{"formula": "the gas-phase reaction AsMe2Et → AsMe2 + Et", "xc": "PBE0-D3(BJ)", "As-C distance to the leaving ligand in the reactant [Å]": 1.972, "total Wiberg-Mayer bond order to the leaving ligand": 0.95, "relaxed force constant of the bond that breaks [N/m]": 237, "Bader charge on the leaving ligand in the reactant [e]": -0.28, "electronic dissociation energy to unrelaxed fragments [kJ/mol]": 298}
{"formula": "gas-phase dissociative electron attachment e⁻ + Pd(allyl)(NH2) → Pd(allyl) + NH2⁻", "xc": "r2SCAN-D4//ωB97X-D3(BJ)", "remark": "not checked against measurements", "thermochemical threshold energy at 0 K [eV]": 2.51}
{"formula": "splitting of Al(CH2CHCH2)(CH3)2* into Al(CH3)2* + CH2CHCH2* on the mixed aluminum/nickel-terminated NiAl(110) surface", "xc": "RPBE//rev-vdW-DF2", "remark": "this method puts whole depositions too far uphill", "reaction energy (each species adsorbed separately) [eV]": -0.31}
{"formula": "low-density amorphous InGaZnO4 (5.53 g/cm³)", "case": "O atom (neighbours Ga at 1.83 Å (which has 4 O), Zn at 1.91 Å (4 O), In at 2.13 Å (5 O); 3.3 Å from the defect) at an O vacancy holding one H (charge -1; as H on metal; the missing O was bonded to 1 Ga and 2 Zn; nearest metals Ga at 1.6 Å, Zn at 2.4 Å, Zn at 2.8 Å, Zn at 3.3 Å and Ga at 3.3 Å)", "xc": "HSE06 on r2SCAN geometries", "remark": "such values missed their lab check; a learned potential made the glass; metals trap two of the electrons, and in HSE06 such forms are almost never as stable as charge +1", "quadrupole coupling C_Q of ¹⁷O [MHz]": 3.72, "field-gradient asymmetry η": 0.80}
{"formula": "SiO2(101) (α-cristobalite, single SiOH: 4.9 nm⁻²)", "case": "Hf atom (in H5HfO3Si; bonded to 3 O, and to 2 O of the surface) of the adsorbed product of the step Hf-O-H* + SiH3(NiPr2) → Hf-O-SiH3* + HNiPr2 (earlier: HfCl4 binds at O-H and loses Cl as HCl, then H2O replaces the grafted group's Cl with OH, releasing HCl (three times)), adsorption density 0.61 nm⁻²", "xc": "r2SCAN+rVV10", "remark": "the product may have lower forms", "shortest bond length Hf-O [Å]": 1.92, "longest bond length Hf-O [Å]": 2.02, "shortest bond length Hf-O (to the surface) [Å]": 1.94, "longest bond length Hf-O (to the surface) [Å]": 2.35, "height above the adsorbate-free surface's top heavy atom [Å]": 1.2}
{"formula": "gaseous CH3CHNHC(CH3)NCH(CH3)2", "xc": "ωB97M-V//ωB97X-D3(BJ)", "remark": "not checked against measurements", "adiabatic ionization energy [eV]": 5.48}
{"formula": "Si-Br bond cleavage in SiH2(SiH3)-Br (cluster model of halogen-etched Si) by aqueous HF2⁻", "case": "3 extra explicit H2O, [etchant] = 1 M, associative pathway", "xc": "PBE0-D3(BJ)/SMD//B3LYP-D4", "remark": "this method missed its lab check; no saddle was found, so a constrained structure stands in for it; in ωB97M-V/SMD it lies below a neighboring minimum, so is no barrier from that side", "Gibbs energy of the first transition state relative to the separated reactants (Si-F forms, 25 °C) [kJ/mol]": 30.6}
{"formula": "fluorine-on-oxygen substitutional defect in amorphous indium-gallium-zinc oxide (In:Ga:Zn molar ratio of 4:1:1)", "case": "at the oxygen site with four indium nearest neighbours at 2.12, 2.15, 2.17 and 2.20 Å prior to defect formation", "xc": "HSE06 (relaxed in HSE06)", "remark": "a learned potential made the glass; not checked against measurements; one site in one model", "reaction energy of filling the O vacancy (negative if favourable) (from ½F2, charge 0 when empty and +1 when filled, Fermi level at the conduction band minimum) [eV]": -4.46, "reaction energy of filling the O vacancy (negative if favourable) (from ½F2, charge +2 when empty and +1 when filled, Fermi level at the conduction band minimum) [eV]": -3.35}
{"formula": "otherwise bare (001) surface of tetragonal β-Mo2N-type W2N with adsorbed SiH4", "case": "coverage 0.68 per nm², reacted: split into SiH (on W) and 3 × H (on W), 3 Si-H bonds opened", "xc": "RPBE", "remark": "the same calculation in r2SCAN+rVV10 missed its lab check; the surface is metastable, as it has a lower form", "reactive adsorption energy from the gas (negative if exothermic) [eV]": -2.95}
{"formula": "α-GaN", "case": "Li incorporated on the Ga sublattice adjacent to a N vacancy (LiGa–VN), spin magnetic moments of 1 and 0 μB in charge states 0 and -1, respectively, metastable in charge state -1", "xc": "HISS + one-dimensional multiphonon theory with HSE06 coupling", "remark": "one charge is never the lowest (negative U); such values missed their lab check badly, and real capture can be far faster", "direct multiphonon capture cross-section at 300 K (electron capture at charge 0) [cm²]": 4.4e-18}
{"formula": "(0001)-oriented β-Si3N4 with surface concentrations of 6.0 × 10¹⁴ NH2/cm² and 6.0 × 10¹⁴ NH/cm²", "case": "C atom (in C5HF6O2, which has no bond to the surface; bonded to H and 2 C) of reacted hexafluoroacetylacetone (enol) (split into C5HF6O2 (with no bond to the surface) and H (on N)), adsorption density 0.67 nm⁻²", "xc": "r2SCAN on r2SCAN+rVV10 geometries", "remark": "other products may be lower", "Bader charge of C (ground state) [e]": 0.03, "Bader charge of C (with the core hole, counting its charge) [e]": -1.23, "adsorbate's gain of Bader electrons with the core hole (which overstates the charge transfer)": 0.08}
{"formula": "Al3Sc", "sg": "Pm-3m", "case": "free-standing 1.3 nm diameter [100] nanowire, 32 atoms per repeat, as Al24Sc8", "xc": "PBEsol on rescaled r2SCAN geometries", "remark": "not checked against measurements", "excess energy over the bulk crystal (0 K) [eV/atom]": 0.560, "excess energy per nominal surface area (0 K) [J/m²]": 1.73}
{"formula": "FeSi-type RuSi", "sg": "P213", "case": "interstitial C, with the pure elements as reservoirs", "xc": "DFT-HSE06", "remark": "an unsure finite-size correction; a lower state may be missing; not checked against measurements", "formation energy with Fermi level in mid gap [eV]": 4.39, "most stable charge with Fermi level in mid gap [e]": 0.00, "formation energy with Fermi level at valence band top (charge +2) [eV]": 3.95, "formation energy with Fermi level at valence band top (charge 0) [eV]": 4.39}
{"formula": "reaction [Fe(H2O)6]³⁺ + Br⁻ ⇌ [FeBr(H2O)5]²⁺ + H2O in aqueous solution", "xc": "LC-ωPBE-D3(BJ)/SMD//B3LYP-D4 with no outer waters", "remark": "the same calculation in ωB97M-V/SMD missed its lab check; the method's mean absolute error on like measurements is 8.8 log units", "log10 of the binding constant at 25 °C": 12.0}
{"formula": "zinc-blende SiGe", "sg": "F-43m", "case": "P on Ge's site next to a vacancy of Si, an ordered alloy, charge -1, spin 1, about C3v symmetry, nucleus: Si with 4 Ge at 2.40 Å, 6.17 Å from the atom with the most spin, mean of 3 alike", "xc": "r2SCAN on HSE06 geometries", "remark": "the ground state is unsure; the isotropic part lacks core polarization", "isotropic ²⁹Si hyperfine coupling a [MHz]": -5.21, "axial ²⁹Si hyperfine coupling b (A∥ = a + 2b) [MHz]": -0.67}
{"formula": "amorphous InGaZnO_x (In/Ga/Zn molar ratio 10/1/1)", "case": "In atom (bonded to 5 O and 1 H; to 6 O without the defect; 2.15 Å from the defect) at interstitial H (charge -1; as H on metal; nearest metals In at 1.8 Å, In at 2.1 Å, In at 2.9 Å, In at 2.9 Å and In at 3.2 Å)", "xc": "DFT-r2SCAN", "remark": "such values missed their lab check, which had only other elements; a learned potential made the glass; usually not the lowest form at this charge", "quadrupole coupling C_Q of ¹¹⁵In [MHz]": 176, "field-gradient asymmetry η": 0.75}
{"formula": "GaN:P (wurtzite, 4.17% of anion sites substituted)", "case": "Ga48P2N46 supercell, zero stress", "xc": "r2SCAN+rVV10", "remark": "not checked against measurements", "longitudinal sound speed along c at open circuit [km/s]": 8.08}
{"formula": "gaseous TeCl⁺", "case": "triplet, cation of: tellurium monochloride", "xc": "ωB97X-D3(BJ)", "Te-Cl distance [Å]": 2.210}
{"formula": "W", "sg": "Pm-3n, no. 223", "case": "vacancy-mediated Co diffusion, substitutional on the W site, paired with V_W", "xc": "RPBE on r2SCAN geometries", "remark": "the same calculation in r2SCAN missed its lab check on differences between solutes", "activation energy of diffusion with equilibrium vacancies [eV]": 6.17, "activation energy of diffusion at a fixed vacancy concentration [eV]": 2.70}
{"formula": "an isolated pair of neutral C and Ir atoms", "case": "lowest electronic state found, relative to the separate atoms", "xc": "scalar-relativistic PBE0", "remark": "not checked against measurements; lacks spin-orbit coupling, which matters here", "interaction energy (1.4 Å apart) [eV]": -4.525}
{"formula": "the aqueous cleavage of the Si-N bond of Si(NHSiH3)2F-NHSiH3 (a cluster model of silicon nitride) by water (helped by NH4⁺)", "case": "3 further explicit waters, etchant at 1 mol/L, associative path", "xc": "r2SCAN-D4/SMD//B3LYP-D4", "remark": "this method missed its lab check; ωB97M-V's Si-N barriers are far below those from measured etch rates", "Gibbs energy barrier at 25 °C (largest rise from the reactants or any minimum reached first) [kJ/mol]": 61.7, "log10 of the Eyring rate per bond in s⁻¹ (25 °C, 1 mol/L of etchant)": 2.0}
{"formula": "pristine m-ZrO2(-111)", "case": "ordered monolayer of the carboxylic acid C19H38O2 (R-COOH → RCOO* + H*, R = octadecyl, H* on a surface anion), surface density 4.51 molecules per nm², 2 in each cell", "xc": "optB88-vdW on rev-vdW-DF2 geometries", "remark": "not checked against measurements", "reaction energy per molecule (from the uncoated surface and the gas, negative if favourable) [eV]": -4.11}
{"formula": "In-Zn-O in the amorphous phase (In:Zn at. ratio 1:3)", "case": "O atom (bonded to 1 In and 3 Zn at 1.92 to 2.11 Å), non-defective cell, melt-quench realization 3", "xc": "DFT-r2SCAN", "remark": "such values missed their lab check; a learned potential made the glass", "quadrupole coupling C_Q of ¹⁷O [MHz]": 2.32, "field-gradient asymmetry η": 0.25}
{"formula": "gas-phase dissociative ionization e⁻ + SnF4(OMe2) → SnF3(OMe2) + F⁺ + 2 e⁻", "xc": "B2GP-PLYP-D3(BJ)//ωB97X-D3(BJ)", "remark": "not checked against measurements", "thermochemical threshold energy at 0 K [eV]": 22.10}
{"formula": "gas-phase dissociative ionization e⁻ + ZrCpCl3 → ZrCl3⁺ + Cp + 2 e⁻", "xc": "B2GP-PLYP-D3(BJ)//ωB97X-D3(BJ)", "remark": "not checked against measurements", "thermochemical threshold energy at 0 K [eV]": 12.27}
{"formula": "Σ19 (32-50)[0001] symmetric tilt grain boundary in hcp Zr", "xc": "DFT-r2SCAN", "remark": "r2SCAN puts another bulk phase lower; a lower structure may exist; may depend on the cell's size", "shortest Zr-Zr distance [Å]": 2.86}
{"formula": "Ni/Si-terminated NiSi(111) with one Si atom 0.3 Å below the surface replaced by Nb", "case": "c > a > b cell setting, Nb does not stay on the site when relaxed", "xc": "BEEF-vdW on rescaled rev-vdW-DF2 geometries", "remark": "the same calculation in rev-vdW-DF2 missed its lab check on pure metals", "substitution energy (Nb taken from solid Nb, Si returned to solid Si) [eV]": 0.93, "segregation energy (from the like site 4.9 Å deep, negative if this site is favored) [eV]": -0.59}
{"formula": "wurtzite ZnO", "case": "Zn vacancy (VZn), spin magnetic moments of 1 and 0 μB in charge states -1 and -2, respectively", "xc": "DFT-HSE06", "transition level above valence band (-1/-2) [eV]": 1.10, "transition level below conduction band (-1/-2) [eV]": 1.44}
{"formula": "Mo", "sg": "Im-3m, no. 229", "case": "W impurity on the (110) surface, referenced to substitutional W on a mid-terrace Mo site in the topmost layer, unreconstructed stepped (5 4 -1) with 11.5 Å terraces and step edges parallel to [1-11], one W every 8.1 Å along the step direction", "xc": "RPBE on rescaled PBEsol geometries", "remark": "not checked against measurements", "site energy (in place of a step-edge Mo atom) [eV]": 0.14, "site energy (in place of a top-layer Mo atom at the step's foot) [eV]": -0.13, "site energy (attached to the step as an adatom, with the extra Mo atom at the bulk's energy) [eV]": 0.89, "site energy (as an adatom on the terrace, with the extra Mo atom at the bulk's energy) [eV]": 1.54}
{"formula": "Ag at the coincidence interface of Cu(111) with Ta-terminated trigonal Ta2N(0001)", "case": "substituting for Cu 1.0 Å from the interface plane, one solute atom per 0.72 nm², matched at 13:9 surface cells, rotated by 13.9°, Ta2N strained by -1.2% and -1.2%", "xc": "DFT-r2SCAN", "remark": "not checked against measurements; an idealized interface, with no sites tried inside the Ta2N", "segregation energy from a substitutional site in bulk Cu (negative if bound) [eV]": 0.14}
{"formula": "an O vacancy in a stack of amorphous ZrO2 between TiN(001) electrodes with 5.2 more O per nm²", "case": "7.8 Å from the electrode's outer plane at interface 1, in the amorphous ZrO2, at a site bonded to 3 Zr, 8.6×10¹³ per cm²", "xc": "DFT-r2SCAN", "remark": "one site in one model; the defect moves or rebonds away from this site; includes another atom's leaving its site; includes a wider rearrangement of the stack; a lone defect's would differ; not checked against measurements", "formation energy at the electrode's Fermi level (against O2 molecules) [eV]": 2.74, "scavenging energy to move this site's O into the electrode (negative if favourable) (on an inner site of the electrode's N, which is pushed towards the interface or into it) [eV]": 2.55, "scavenging energy to move this site's O into the electrode (negative if favourable) (in a vacancy of N that the electrode already has) [eV]": -2.00, "energy to move this site's O to the nearer interface (negative if favourable) [eV]": 1.60}
{"formula": "gaseous CoOF⁺", "case": "quartet, cation of: fluorooxocobalt", "xc": "PBE0-D3(BJ)//ωB97X-D3(BJ)", "remark": "a ground state's spin is unsure", "electronic energy of the sextet relative to the quartet [eV]": 0.05}